Calculated properties

formula & symmetry & case & functional & remark & result \\
\hline
bare W(110) slab & - & reaction SiMe3(OMe) → C4H11OSi* + H* (by C-H scission; SiMe3(OMe) = methoxytrimethylsilane), 1.13 nm² cell & r2SCAN+rVV10 & - & C-H distance at the transition state (a bond that the reaction breaks) 1.42 Å; lower bound on the transition state's imaginary frequency 982 cm-1; zero-point correction to the transition-state energy (relative to the separated reactants) -0.13 eV \\
atomic Cl adsorbed on bare ZrN(100) & - & coverage 0.73 per nm² & vdW-DF2 & - & shortest bond from adsorbate Cl to surface Zr 2.53 Å \\
decomposition of surface-bound SiI(CH3)3 to surface-bound Si(CH3)3 and iodine adatom on Mo(110) & - & - & rev-vdW-DF2 & this method missed its lab check & activation barrier from the adsorbed reactant 0.15 eV; energy of the transition state relative to the gas-phase reactant -0.98 eV \\
polar o-phase HfO2 with Zr replacing 75% of the cations plane by plane, in adjacent cation planes normal to its b axis & - & stress-free, Zr24Hf8O64 cell, single domain, axis 1 the long one and 3 along the polarization as counted from fluorite & LDA & not checked against measurements & elastic constant C44 89 GPa; elastic constant C55 96 GPa; elastic constant C66 135 GPa \\
(2×2)-O_hcp/Ru(0001) at θ_O = 0.25 & - & Ru atom (bonded to 10 C) of intact adsorbed (2,4-dimethylpentadienyl)(ethylcyclopentadienyl)ruthenium, coverage 0.99 per nm² & RPBE ΔSCF on r2SCAN+rVV10 geometries & its lab check passed, but had no case like this; less sure for a transition metal in a compound & core-level Ru 3d5/2 binding energy (from the Fermi level, calibrated to one measured line) 280.56 eV; core-level Ru 3d5/2 binding-energy shift (relative to the substrate's own line) 0.57 eV \\
beta-Si3N4 & - & complex of a P-for-Si substitution and a vacant N site, charge -3, spin 1/2, on the N site with 3 Si at a mean 1.74 Å, about Cs symmetry, nucleus: Si with 3 N at 1.75 to 1.77 Å and 1 P at 2.16 Å, 2.16 Å from the atom with the most spin, mean of 2 alike & PBEsol on HSE06 geometries & its atoms moved far from the named sites; the isotropic part lacks core polarization & isotropic ²⁹Si hyperfine coupling a -2.65 MHz; axial ²⁹Si hyperfine coupling b (A∥ = a + 2b) -3.88 MHz \\
H-covered Si(001)-2×1 & - & loss peak (mostly the Si-H stretch of SiH2 bonded to two Si; the lower in wavenumber of 2 such) in the infrared difference spectrum (after less before, reacting groups only, field normal to the surface, 20 cm-1 line width) of the step H* + H* → H2(g) (with both atoms from the first of two neighbouring top atoms that aren't dimerised (SiH-H and GeH-H); each site atom also has an outer H), 2.4 nm² cell & r2SCAN+rVV10 & not checked against measurements; this method's intensities are noisy on Si and Ge, and weak ones by twofold or more; the product may have lower forms & infrared intensity lost (per cell, as that of one line of the same height) 4.8 km/mol \\
hexagonal WC & No. 187 & vacancy-assisted Ni migration, on C's site, paired with a vacancy of C & r2SCAN & - & Bader charge of Ni (at the transition state) -0.67 e; magnetic moment of Ni (at the transition state) 0.0 μB; relaxation volume (at the transition state) 9.0 Å³; shortest Ni-W distance (at the transition state) 2.27 Å; shortest Ni-C distance (at the transition state) 2.86 Å \\
a-In–Ga–Zn–O with cation ratio In:Ga:Zn = 3:1:2 & - & In atom (bonded to 5 O; to 6 O without the defect; 3.65 Å from the defect) at an O vacancy holding two H (charge 0; as two H on metals; the missing O was bonded to 4 In; nearest metals In at 1.9 Å, In at 2.2 Å, In at 2.4 Å, In at 2.4 Å and Ga at 3.4 Å) & r2SCAN & not checked against measurements; a learned potential made the glass; with the core hole its sign may differ & initial-state In 1s binding-energy shift (relative to its element's mean in the defect-free film) -0.04 eV; initial-state In 1s binding-energy shift (relative to the same atom without the defect) 0.32 eV \\
reaction CH2C* → CHC* + H* on Si-terminated ZrSi2(021) (axes c < a < b) & - & - & r2SCAN+rVV10//rev-vdW-DF2 & the same calculation in rev-vdW-DF2 missed its lab check & activation barrier from the adsorbed reactant 0.94 eV \\
amorphous InGaZnO4 with a low mass density of 5.53 g cm⁻³ & - & Zn atom (bonded to 4 O; to 5 O without the defect; 3.61 Å from the defect) at interstitial H (charge -1; as a hydroxyl; nearest metals Ga at 2.4 Å, In at 2.6 Å, In at 2.8 Å, Ga at 2.8 Å and In at 2.8 Å) & r2SCAN & not checked against measurements; a learned potential made the glass; the structure isn't a minimum in HSE06; metals trap two of the electrons, and in HSE06 such forms are almost never as stable as charge +1; includes a lasting rearrangement of the glass; without the cell's charged background, about 0.2 eV higher per unit of positive charge; with the core hole its sign may differ & initial-state Zn 1s binding-energy shift (relative to its element's mean in the defect-free film) -0.38 eV; initial-state Zn 1s binding-energy shift (relative to the same atom without the defect) 0.00 eV \\
monoclinic ZrO2(-111) hydroxylated to 4.5 bridged OH groups/nm² & - & surface Zr atom (bonded to 6 O; 1.4 Å below the adsorbate-free surface's top heavy atom) beside reacted SiMe3Cl (split into C3H9Si (on O) and Cl (on Zr)), coverage 0.75 per nm² & HSE06 ΔSCF on r2SCAN+rVV10 geometries & its lab check passed, but had no case like this; its calibration, in a metal, may not carry over; other products may be lower; less sure for a transition metal in a compound & core-level Zr 3d5/2 binding energy (from the vacuum level of the adsorbate-free surface, calibrated to one measured line) 186.52 eV \\
missing oxygen atom in amorphous Ga-Zn oxide with an Ga-to-Zn atomic ratio of 5:1 & - & mean over sites & HSE06 + transition-state theory with r2SCAN prefactors & a learned potential made the glass; not checked against measurements & log10 of the lowest-barrier hop's rate per second (charge +2, the vacancy moves, at 100 °C) 3.0; log10 of the lowest-barrier hop's rate per second (charge +2, the vacancy moves, at 250 °C) 5.9; log10 of the lowest-barrier hop's rate per second (charge +2, the vacancy moves, at 400 °C) 7.5 \\
free-standing HfO2 slab (parent phase: monoclinic P21/c, orientation: (-101), cation layers: 8) & - & with 5 H2O taken up on each face per 35 Å² cell & r2SCAN+rVV10 & not checked against measurements; some molecules are loosely bound and turn easily; sensitive to the arrangement of H & change from the bulk in the spacing between cation layers 7 and 8 (counted from the face with the higher vacuum level) -4.6 % \\
α-cristobalite SiO2(101) surface with 4.9 single silanol groups per nm² & - & O atom (bonded to Mo) of intact adsorbed MoOCl4, coverage 0.61 per nm² & PBEsol ΔSCF on r2SCAN+rVV10 geometries & not checked against measurements & core-level O 1s binding-energy shift (relative to O bonded to Mo in gaseous MoOCl4) -1.19 eV \\
H–Bi pair (neutral atoms, isolated) & - & lowest electronic state found, relative to the separate atoms & scalar-relativistic CCSD(T) & not checked against measurements & interaction energy (0.3 Å apart) 568.2 eV; interaction energy (0.35 Å apart) 395.1 eV; interaction energy (0.4 Å apart) 281.5 eV; interaction energy (0.45 Å apart) 204.6 eV \\
theta-TaN & P-6m2 & (10-11) top surface, current in that plane and perpendicular to [-12-10], single crystal with fully diffuse surfaces & r2SCAN + a Boltzmann size-effect model & not checked against measurements; its bulk resistivity comes from a calculation that missed its lab check & square-wire resistivity at 295 K (5 nm wide) 710 μΩ cm; square-wire resistivity at 295 K (10 nm wide) 385 μΩ cm; square-wire resistivity at 295 K (20 nm wide) 219 μΩ cm \\
surface reaction SiF2I(a) → SiFI(a) + F(a) on the Si termination of hexagonal MoSi2(10-11) & - & - & RPBE//rev-vdW-DF2 & - & activation barrier from the adsorbed reactant 0.28 eV \\
a-In–Ga–Zn–O with cation ratio In:Ga:Zn = 4:2:3 & - & O atom (of a hydroxyl; neighbours Zn at 1.97 Å (which has 4 O), In at 2.15 Å (5 O), Zn at 2.24 Å (4 O); H at 1.005 Å; 1.0 Å from the defect) at interstitial H (charge +1; as a hydroxyl; nearest metals Zn at 2.4 Å, In at 2.5 Å, Zn at 2.6 Å, In at 2.7 Å and Ga at 3.0 Å) & LAK with a full core hole on r2SCAN geometries & such values missed their lab check; a learned potential made the glass & shift of the onset of the O K-edge absorption (relative to the same atom without the defect) 2.45 eV; shift of the centroid of the O K-edge absorption (relative to the same atom without the defect) 1.00 eV \\
gas-phase ion-pair formation e⁻ + GaMe2Br → GaMe2⁺ + Br⁻ + e⁻ & - & - & B2GP-PLYP-D3(BJ)//ωB97X-D3(BJ) & not checked against measurements & thermochemical threshold energy at 0 K 6.77 eV \\
H_i near the a-HfO2/a-InGa3Zn2O8 interface & - & 1.2 Å into the amorphous InGa3Zn2O8 from interface 2, bonded to 1 O at charge +1, bonded to 2 Zn at charge -1 & HSE06 & one site in one model; one charge is only metastable; the glass itself may hold the carrier; not converged with the cell's size; this method missed its lab check; includes rebonding & mass-weighted displacement ΔQ between the charge states (+1/-1) 25.0 amu^½ Å \\
gaseous SeH(NHMe) & - & name: hydrido(methylamido)selenium & CCSD(T)//ωB97X-D3(BJ) & not checked against measurements & vertical ionization energy 9.14 eV; adiabatic ionization energy 8.08 eV; adiabatic electron affinity (the anion is in loosely held pieces) 0.36 eV; anion vertical detachment energy (the anion is in loosely held pieces) 2.57 eV \\
aluminum substituted for titanium at the head-to-tail 90° (101) domain boundary in tetragonal PbTiO3 & - & charge -1, defect at (0.5, 0.5, 0.5) of the non-polar parent's cell, one defect per 89 Å² of wall & r2SCAN on r2SCAN+rVV10 geometries & not checked against measurements; the periodic cell distorts the wall's potential step; uncorrected for its images' field, which can attract the wall & binding energy to the wall (positive if they attract) 0.106 eV; size of its energy difference between the two domains 0.001 eV \\
AlHI_ad → AlH_ad + I_ad on Al-terminated γ-TiAl (110) & - & - & harmonic transition-state theory on r2SCAN+rVV10//rev-vdW-DF2 & the same calculation in rev-vdW-DF2 missed its lab check on barriers; the slab's lower magnetic state isn't used & log10 of the forward rate constant in s⁻¹ (200 °C) 10.8; log10 of the forward rate constant in s⁻¹ (300 °C) 11.1; log10 of the forward rate constant in s⁻¹ (400 °C) 11.4; log10 of the backward rate constant in s⁻¹ (300 °C, per site at unit coverages) 11.6 \\